Calculations on diffusion of interstitial S in platinum in Fm-3m with r²SCAN (remark: not checked against measurements; run without spin, though r2SCAN would give the crystal moments; the small cell strains the interstitial, raising its energy; the small cell strains the saddle, raising its energy) yield a 3D migration energy barrier E<sub>m</sub> without zero-point correction of 0.96 eV and a zero-point-corrected energy barrier to three-dimensional migration of 0.93 eV.
Calculations on the surface step Al(Me-amd)(CH<sub>3</sub>)<sub>2</sub>(ads) → Al(Me-amd)(CH<sub>3</sub>)(ads) + CH<sub>3</sub>(ads) on the Al/Sc termination of Al<sub>3</sub>Sc(111) (Me-amd: N,N'-dimethylacetamidinate) with harmonic transition-state theory on RPBE//rev-vdW-DF2 yield a common logarithm of the reaction probability per molecule striking the surface from the gas at 300 °C of -14.5.
Calculations on the aqueous species Sn(C<sub>6</sub>H<sub>4</sub>O<sub>2</sub>)(OH)⁻ (distorted trigonal pyramidal, singlet, ligand bound by 2 phenolic O; ligand, in any protonation state: catecholate) with B3LYP-D4/C-PCM with no outer waters yield a tin–phenolic O bond length of 2.158 Å and a r(Sn-OH) of 2.116 Å.
With r²SCAN, we obtain for a near-interface V_Ga at Al<sub>2</sub>SiO<sub>5</sub>/GaN(0001) (GaN side of interface 1, the Ga-face (0001) of GaN facing Al<sub>2</sub>SiO<sub>5</sub>, 6.1 Å in, 4 N neighbours) (remark: one site in one model; the defect moves or rebonds away from this site; a broken-symmetry spin state; the same calculation in HSE06 missed its lab check) an effective correlation energy U_eff at charge state +1 of -0.51 eV.
With HSE, we obtain for a substitutional Bi atom (BiSi) in silicon (charge 0, spin 1/2, about Td symmetry, nucleus: Bi with 4 Si at 2.63 Å, part of the defect, 2.63 Å from the atom with the most spin) (remark: the cell is far too small for this state; the isotropic part lacks core polarization) an isotropic hyperfine constant a<sub>iso</sub> of bismuth-209 of 3286 MHz and an anisotropic ²⁰⁹Bi hyperfine constant b (A∥ = a + 2b) of 0.00 MHz.
Calculations on the band of the rock of CH3 bonded to Al (the lower in wavenumber of 2 such; one mode per cell) at the reacting site after the step AlMe2(OiPr) → AlMe(OiPr)* + Me* on pristine Mo(110) slab (A<sub>cell</sub> = 1.1 nm²) with r²SCAN+rVV10 (remark: such values missed their lab check in r2SCAN+rVV10; the product may have lower forms) yield a harmonic vibrational wavenumber ν̃ of 606 cm-1 and a harmonic frequency with H replaced by D of 467 cm-1.
With r²SCAN, we obtain for lanthanum interstitial in amorphous ZrB<sub>2</sub> (relaxation started from the biggest holes in the network, averaged over sites) (remark: not checked against measurements; a learned potential made the glass) an incorporation energy with respect to bulk La of 2.06 eV.
Calculations on the elementary step Rh(CH<sub>2</sub>CHCH<sub>2</sub>)(CO)<sub>2</sub>* + H* ⟶ Rh(CO)<sub>2</sub>* + CH<sub>3</sub>CHCH<sub>2</sub>* on H-precovered Rh(111) at 9.9 H per nm² (lateral cell area: 1.01 nm²) with harmonic transition-state theory on RPBE//rev-vdW-DF2 (remark: the saddle has no imaginary mode on a rigid slab; the barrier may be too low, as DFT didn't follow the whole path; DFT didn't follow the whole path; the saddle is mainly another motion than the bond's breaking; may be too fast, as any rise to the separated fragments isn't counted) yield a log10 k<sub>fwd</sub> (s⁻¹ per site, unit coverages) at 200 °C of -3.1, a log10 k<sub>fwd</sub> (s⁻¹ per site, unit coverages) at 300 °C of -0.1 and a log10 k<sub>fwd</sub> (s⁻¹ per site, unit coverages) at 400 °C of 2.0.
Calculations on zinc blende GaN with Mg on 16.7% of the cation sites and Ge on 16.7% of the cation sites (stress-free, one quasi-random Ga32Mg8Ge8N48 cell) with r²SCAN+rVV10 yield a Q<sub>Bader</sub>(Ga), mean of 1.65 e, a Q<sub>Bader</sub>(Ge), mean of 2.05 e, a Q<sub>Bader</sub>(Mg), mean of 1.69 e and a Q<sub>Bader</sub>(N), mean of -1.72 e.
With r²SCAN with HSE06 band edges, we obtain for interstitial Mn (Mn<sub>i</sub>) in Al<sub>7</sub>BN<sub>8</sub> in Cm (chemically ordered alloy, growth conditions giving the lowest formation energy, Δμ(Mn) = -0.09 eV with respect to elemental Mn) (remark: a lower state may be missing; the host itself is unstable; the chemical potentials are unsure; not checked against measurements) a midgap formation energy of 2.47 eV.
Calculations on C replacing O (CO) in HZO in Pc (at an O site coordinated by 1 Hf and 2 Zr (mean distance 2.11 Å), magnetic moment 1 μB in charge state +1 and 0 μB in charge state 0, metastable configuration in charge state +1) with HSE06 + one-dimensional multiphonon theory (remark: one charge is never the lowest (negative U); other routes probably dominate; depends on where the coupling is taken; such values missed their lab check badly, and real capture can be far faster) yield an electron capture cross section by direct multiphonon emission at 300 K for the defect in charge state +1 of 1.2e-19 cm², an electron capture cross section by direct multiphonon emission at 150 K for the defect in charge state +1 of 2.8e-20 cm², an electron capture cross section by direct multiphonon emission at 450 K for the defect in charge state +1 of 7e-19 cm², an electron capture coefficient C<sub>n</sub> at 300 K by direct multiphonon capture, initial charge state +1 of 1e-12 cm³/s and a local Arrhenius activation energy of the electron-capture cross-section σ<sub>n</sub> at about 300 K, trap charge +1 before capture of 0.09 eV.
Calculations on trisilylamine adsorbed on clean Al(111) (molecular adsorption, coverage 0.91 nm⁻²) with r²SCAN+rVV10 yield a Φ(with adsorbate) − Φ(without adsorbate) of -0.19 eV.
With rev-vdW-DF2, we obtain for the reaction Co(acac)2* → Co(CH3C(O)CHC(CH2)O)(acac)* + H* on Si-terminated CoSi2(111) precovered with 8.1 H per nm² (1.49 nm² cell, acac: acetylacetonate) (remark: the layer has a lower arrangement that the search missed) a breaking C-H bond distance at the TS of 1.45 Å, a magnitude of the TS imaginary frequency with the slab atoms held fixed of 946 cm-1, a net QTAIM charge on the adsorbate in the transition state of -1.11 e and a ZPE difference between transition state and initial state of -0.16 eV.
Calculations on Fe replacing C (FeC) in silicon carbodiimide nitride in Aea2 with r²SCAN (remark: this charge state isn't settled) yield a nearest-neighbour Fe–N distance, charge state +1 of 1.68 Å, a displacement of Fe from the lattice site in charge state +1 of 1.06 Å, a nearest-neighbour Fe–N distance, charge state 0 of 1.69 Å, a displacement of Fe from the lattice site in charge state 0 of 1.07 Å, a nearest-neighbour Fe–N distance, charge state -1 of 1.75 Å and a displacement of Fe from the lattice site in charge state -1 of 1.00 Å.
Calculations on Pd impurity in divanadium nitride in P-31m (chemical-potential range limited by precipitation of the pure elements or by vacancies forming spontaneously, without other compounds as competing phases) with PBEsol on r²SCAN geometries (remark: the same calculation in r2SCAN missed its lab check) yield an equilibrium activation energy for diffusion by the V vacancy mechanism, relative to its most stable site (V-rich limit) of 5.37 eV and an equilibrium activation energy Q for diffusion via V vacancies in the N-rich limit, measured from its lowest-energy site of 3.69 eV.
With HSE, we obtain for a F–Fe defect pair (FN–FeGa) in gallium(III) nitride (charge +1, spin 2, about Cs symmetry, nucleus: Fe with 3 N at 1.94 to 1.95 Å, part of the defect and with the most spin) a Voronoi atomic spin population ρ of 3.639 electrons, a local s-channel spin population (PAW-sphere projection) of 0.017 electrons, an atomic p spin population ρ<sub>p</sub> (PAW sphere) of 0.063 electrons and an atomic d spin population ρ<sub>d</sub> (PAW sphere) of 3.478 electrons.
Calculations on the surface step Al(C<sub>2</sub>H<sub>5</sub>)<sub>2</sub>* + CuCl* → Al(C<sub>2</sub>H<sub>5</sub>)<sub>2</sub>Cl* + Cu* on the Al/Cu-terminated (101) surface of θ-CuAl<sub>2</sub> with harmonic transition-state theory on optB88-vdW//rev-vdW-DF2 (remark: the same calculation in rev-vdW-DF2 missed its lab check on barriers; the saddle is only one stage's, and another may be higher; DFT didn't follow the whole path) yield a log10 k<sub>fwd</sub> (s⁻¹ per site, unit coverages) at 200 °C of 11.9, a log10 k<sub>fwd</sub> (s⁻¹ per site, unit coverages) at 300 °C of 11.9, a log10 k<sub>fwd</sub> (s⁻¹ per site, unit coverages) at 400 °C of 11.8 and a log10(k<sub>rev</sub>/s⁻¹) at 300 °C, per site at unit coverages of 9.4.
With LAK on r²SCAN geometries, we obtain for an O atom (bonded to 2 In and 2 Zn at 1.91 to 2.20 Å) in amorphous In-Zn oxide (In:Zn = 1:5) (defect-free, quenched sample 4) (remark: such values missed their lab check; a learned potential made the glass; the sign means little, as η is near 1) a ¹⁷O NMR quadrupolar coupling parameter C_Q of 1.11 MHz.
With HSE06 ΔSCF on r²SCAN+rVV10 geometries, we obtain for a surface O atom (bonded to 2 Si, and to Hf of the adsorbate; 0.5 Å below the adsorbate-free surface's top heavy atom) beside intact adsorbed Hf(NEt2)4 on SiO<sub>2</sub> (amorphous, 4.1 surface F per nm²) (coverage 0.69 × 10¹⁴ cm⁻²) (remark: its lab check passed, but had no case like this; one small patch, and a learned potential made the glass; the surface is metastable, as it has a lower form) an O 1s binding energy (referenced to the vacuum level of the adsorbate-free surface, calibrated to one measured line) of 538.01 eV and an O 1s core-level shift with respect to the substrate line of -0.79 eV.
Calculations on Co on Zr's site in monoclinic ZrO2 in P21/c (charge -2, spin 3/2, about C1 symmetry, nucleus: Co with 6 O at 2.06 to 2.32 Å, part of the defect and with the most spin) with HSE (remark: not checked against measurements) yield a ⁵⁹Co nuclear quadrupole coupling constant of 62.7 MHz and a quadrupolar asymmetry parameter η<sub>Q</sub> of 0.82.
Calculations on an O atom (neighbours Ga at 1.86 Å (which has 4 O), In at 2.13 Å (4 O), In at 2.19 Å (5 O); 1.49 Å from the defect) at an O vacancy (charge +2; the missing O was bonded to 2 In and 1 Ga; nearest metals Ga at 1.8 Å, In at 2.4 Å, In at 2.6 Å, Zn at 3.2 Å and In at 3.5 Å) in amorphous oxide with a metal composition of In:Ga:Zn = 5:1:6 with r²SCAN (remark: such values missed their lab check; a learned potential made the glass) yield a ¹⁷O NMR quadrupolar coupling parameter C_Q of 5.88 MHz and a η<sub>Q</sub> of 0.30.
With HSE06-D3(BJ)//r²SCAN+rVV10, we obtain for the etch step *OH + *OH → *O + H2O(g) (H2O forming from OH and a neighbouring OH; once the site has reacted with 2 HCl) on amorphous Al<sub>2</sub>O<sub>3</sub> (bare surface) (initial bond lengths at the reacting O: O–H 0.97, O–Al 1.85, 1.88 and 2.40 Å, cleaved bond 0.97 Å, 1.11 nm² supercell) (remark: one patch of a glass that a learned potential made) a computed electronic gap of the thin slab model at the TS geometry, counting surface states of 5.53 eV, a computed E<sub>g</sub> (thin slab with surface states, after the step, any gaseous product desorbed) of 5.42 eV, a highest occupied eigenvalue of the reacted slab, referenced to the vacuum level, with no gas-phase products present of -8.55 eV and a lowest unoccupied energy level of the slab relative to vacuum after the reaction step and removal of any gaseous product of -3.14 eV.
Calculations on a single nitrogen vacancy near the interface of fully strained Al<sub>0.25</sub>Ga<sub>0.75</sub>N on (0001)-oriented GaN (1.6 Å into the Al0.25Ga0.75N from interface 2, the N face, (000-1), of GaN against Al0.25Ga0.75N) with HISS (remark: one site in one model; a metastable level in HSE06; the same calculation in HSE06 missed its lab check) yield a (+3/+2) charge transition level above the VBM of GaN of 0.89 eV and a (+2/+1) charge transition level above the VBM of GaN of 0.83 eV.
With r²SCAN, we obtain for substitutional Cu on the Si site at the Si-core 90° Shockley partial in silicon carbide in F-43m (Burgers vector 1/6⟨112⟩, line along ⟨110⟩, glide plane (111), core structure: glide set, with the double-period reconstruction, one defect per 12.3 Å of line) (remark: this method missed its lab check in Si) a segregation energy to the dislocation for charge state 0, sign chosen so that positive means attraction of 2.74 eV, a segregation energy to the dislocation for charge state +1, sign chosen so that positive means attraction of 3.33 eV and a segregation energy to the dislocation for charge state -1, sign chosen so that positive means attraction of 2.46 eV.
Calculations on an N atom (in C2H8AlN2; bonded to 2 H and N; accepting an H bond from N) of the adsorbed product of the step N-AlEt2* + N2H4 → N-AlEt(NHNH2)* + C2H6 (earlier: AlEt3 monomer binds at N-H and loses Et as C2H6) on (10-10)-oriented AlN whose outermost Al atoms each carry one NH<sub>2</sub> and whose outermost N atoms each carry one H (coverage 1.08 × 10¹⁴ cm⁻²) with HSE06 ΔSCF on r²SCAN+rVV10 geometries (remark: its lab check passed, but had no case like this; the product may have lower forms) yield a N 1s binding energy (referenced to the vacuum level of the adsorbate-free surface, calibrated to one measured line) of 404.08 eV and a N 1s core-level shift with respect to the substrate line of 3.14 eV.
With r²SCAN+rVV10//rev-vdW-DF2, we obtain for the surface dissociation step CH<sub>2</sub>CHCHCO* + * → CH<sub>2</sub>CCHCO* + H* on Al/Ru-terminated RuAl(110) (remark: the same calculation in rev-vdW-DF2 missed its lab check; the slab's lower magnetic state isn't used) an activation energy (E<sub>a</sub>) relative to the adsorbed reactant state of 0.75 eV and an E<sub>TS</sub> − E(gas-phase reactant) of -2.46 eV.
With LAK on r²SCAN geometries, we obtain for a Zn atom (bonded to 5 O; to 4 O without the defect; 2.62 Å from the defect) at interstitial H (charge -1; as a hydroxyl; nearest metals Zn at 2.5 Å, Zn at 2.6 Å, In at 2.7 Å, In at 2.8 Å and In at 2.9 Å) in amorphous oxide of In and Zn in the atomic ratio 2:1 (remark: such values missed their lab check; a learned potential made the glass; metals trap two of the electrons, and in HSE06 such forms are almost never as stable as charge +1; includes a lasting rearrangement of the glass) a ⁶⁷Zn C_Q of -33.6 MHz.
Calculations on the splitting of CHOH* into CH* and OH* on the NiAl(100) surface with aluminum as the outermost layer with harmonic transition-state theory on RPBE//rev-vdW-DF2 yield a log10 k<sub>fwd</sub> (s⁻¹) at 200 °C of 12.1, a log10 k<sub>fwd</sub> (s⁻¹) at 300 °C of 12.3, a log10 k<sub>fwd</sub> (s⁻¹) at 400 °C of 12.5 and a log10(k<sub>rev</sub>/s⁻¹) at 300 °C, per site at unit coverages of -7.1.
With HSE, we obtain for P on Ge's site next to Sb on Ge's site in diamond-cubic Ge in Fd-3m (net spin 0 μB at charge +2 and 1 μB at charge +1) (remark: one charge is never the lowest (negative U); the pair isn't bound at some charges; such energies were too low in their lab check) a vertical absorption energy for exciting an electron from the defect at charge +1 to the conduction band of 0.57 eV and a vertical emission energy for radiative hole capture at charge state +1 of 0.22 eV.
With r²SCAN ΔSCF on r²SCAN+rVV10 geometries, we obtain for a C atom (bonded to H and C, and to Hf of the surface) of intact adsorbed C2H2 on hydroxylated monoclinic HfO2(-111), with 2.3 terminal OH and 2.3 bridging OH per nm² (coverage 0.76 per nm²) (remark: its lab check passed, but had no case like this; a bond of the surface opens) a C 1s binding energy (referenced to the vacuum level of the adsorbate-free surface, calibrated to one measured line) of 287.66 eV.
Calculations on a Si vacancy near the interface of SiO2 on Si(001) (model 3) (4.9 Å into the Si from interface 1, at a site bonded to 4 Si) with r²SCAN (remark: one site in one model; a nearby site is lower; a lower state of another sort isn't counted; the same calculation in HSE06 missed its lab check) yield a thermodynamic transition level ε(-1/-2) relative to the Si valence band maximum of 0.35 eV.
With harmonic transition-state theory on r²SCAN+rVV10//rev-vdW-DF2, we obtain for the reaction SiH<sub>4</sub>* → SiH<sub>3</sub>* + H* on Ni/Si-terminated NiSi(111) with 1.9 dmap (1-dimethylamino-2-propoxide) per nm² preadsorbed (1.54 nm² cell, dmap: 1-dimethylamino-2-propoxide) (remark: the same calculation in rev-vdW-DF2 missed its lab check on clean surfaces' barriers; the layer has a lower arrangement that the search missed) a log10 of the reactive sticking probability at 300 °C, assuming no blocking by the layer of -2.9.